First-principles data

Hf(HN(CH3)2)(NH2)Cp adsorbed on Hf/N-terminated HfN(100) by rev-vdW-DF2 (remark: the program warned about an electronic state) -> closest Hf(ads)–N(surf) contact 2.16 Å, d_min(Hf_ads-Hf_surf) 3.08 Å, closest C(ads)–Hf(surf) contact 2.59 Å, closest H(ads)–Hf(surf) contact 2.29 Å, closest N(ads)–Hf(surf) contact 2.29 Å, largest Hf-N bond length inside the adsorbate 2.52 Å